Calculated properties

Crystal, Symmetry, Theory, Magnetization M [μB/atom]
BiCuI4, "P4122, tetragonal", DFT (r2SCAN), 0.00
C2Nb2O9, "C2/m, monoclinic", DFT (r2SCAN), 0.00